{"compound": "(110)-oriented PdAu₂Sn₂Sb₂ surface", "space_group": "No. 12", "system": "film thickness 11.8 Å", "method": "DFT-HSE06", "calculated energy band gap [eV]": 0.00}
{"compound": "Nb₅Se₄", "space_group": "No. 87", "system": "Co_Nb (12-fold site), 1 of 15 replaced", "method": "r²SCAN+rVV10", "density of states within about 0.4 eV of the Fermi energy [states/eV per atom]": 0.530, "spin polarisation near the Fermi level [%]": -3.93, "total spin moment ms of the cell [Bohr magnetons]": 1.087, "largest atomic spin magnetic moment [Bohr magnetons]": 1.461}
{"compound": "Ag6SiGeTe8", "space_group": "Pm", "method": "DFT-r2SCAN", "density of states within about 0.4 eV of the Fermi energy [states/eV per atom]": 0.507, "mixing energy relative to Ag₃SiTe₄ and Ag₃GeTe₄ in the Pmn21 structure [meV/atom]": 0.246}
{"compound": "CdSbI", "space_group": "No. 11", "method": "rVV10", "remark": "without LO-TO splitting", "highest Γ-point phonon frequency [cm^-1]": 173}
{"compound": "SiO₂ (silica)", "space_group": "No. 182", "system": "Pb_Si, 1 of 12 replaced", "method": "DFT-HSE06", "calculated largest Eg near the Fermi energy [eV]": 4.309, "calculated energy gap between occupied and unoccupied states [eV]": 4.309, "experiment": "undoped SiO2 (phase not stated): band gap = 9.0 eV (indirect)"}
{"compound": "PdZrMoSe₆", "space_group": "No. 8", "system": "ultrathin sheet, layer number N = 1", "method": "r²SCAN+D3(BJ)", "density of states within about 0.2 eV of the Fermi energy [states/eV per atom]": 0.290}
{"compound": "HgIn₂PbICl₃", "space_group": "No. 8", "method": "DFT-PBEsol", "mean atomic volume [Å^3/atom]": 29.6}
{"compound": "MnFe3Ni4", "space_group": "P2/m", "system": "neutral Fe vacancy (next to 3 Fe, 1 Mn and 8 Ni), 32-atom cell", "method": "DFT-r2SCAN", "density of states within about 0.4 eV of the Fermi energy [states/eV per atom]": 0.642, "spin polarisation near the Fermi level [%]": -50.81, "total spin moment ms of the cell [Bohr magnetons]": 54.97, "largest atomic spin magnetic moment [Bohr magnetons]": 3.589}
{"compound": "Ti₃Ta₄SiC₄", "space_group": "No. 156", "method": "DFT-HSE06", "density of states within about 0.4 eV of the Fermi energy [states/eV per atom]": 0.379}
{"compound": "ThMn12", "space_group": "I4/mmm", "method": "DFT-PBEsol", "a [angstrom]": 8.301, "cell parameter along the c axis [angstrom]": 4.515}
{"compound": "MgScMoO₄", "space_group": "No. 74", "method": "PBEsol+DMFT", "highest long-lived on-site d-electron moment in the paramagnetic (PM) phase [Bohr magnetons]": 1.633, "max. d-shell μ_inst [Bohr magnetons]": 2.148}
{"compound": "bixbyite indium oxide", "system": "Cr_In (site 1 of 2), 1 of 16 replaced", "method": "DSH", "remark": "doubtful", "calculated largest Eg near the Fermi energy [eV]": 3.744, "experiment": "undoped In2O3 (Ia-3): band gap = 2.61 eV"}